DFT results

| crystal | theory | remark | energy relative to the P63mc (form 1) structure [meV/atom] |
|---|---|---|---|
| sphalerite (zinc sulfide) | r²SCAN | doubtful: it includes the strain energy of another functional's geometry | -0.50 |